| crystal | space group | theory | formation energy [eV per atom] |
|---|---|---|---|
| Rb$_2$MnCl$_2$F$_4$ | I4/mmm | r2SCAN+U | -2.49 |
| Eu2IBrF2 | P21/m | r2SCAN+rVV10 | -3.18 |